{"formula": "monoclinic CrAs₂", "sg": "C2/m", "case": "+3% uniaxial strain along [001]", "xc": "HSE06 hybrid DFT", "calculated VBM–CBM gap [eV]": 0.00}
{"formula": "trigonal Cr₂MoVN₄", "sg": "P3m1", "case": "+2.4% biaxial strain in the (0001) plane", "xc": "DFT-LDA", "calculated VBM–CBM gap [eV]": 0.00}
{"formula": "orthorhombic Ru₂CoAl₃", "sg": "Cmmm", "xc": "HISS", "calculated VBM–CBM gap [eV]": 0.00}
{"formula": "CaAl2O4", "sg": "P21/m", "xc": "HSE06 hybrid DFT", "calculated VBM–CBM gap [eV]": 6.92}
{"formula": "rhombohedral ordered K₀.₅Na₀.₅SnCl₃", "sg": "R3", "xc": "r2SCAN meta-GGA", "calculated VBM–CBM gap [eV]": 3.65}
{"formula": "monoclinic ordered SrMgAg₂Al₁.₅In₀.₅", "sg": "Cm", "xc": "HSE06 hybrid DFT", "calculated VBM–CBM gap [eV]": 0.00}
{"formula": "tetragonal Cu₃Sb", "sg": "I4/mmm", "case": "on the lattice of Ni3Sb", "xc": "HSE06 hybrid DFT", "calculated VBM–CBM gap [eV]": 0.00}
{"formula": "In5PSb4", "sg": "I-4", "xc": "HSE12", "calculated VBM–CBM gap [eV]": 0.63}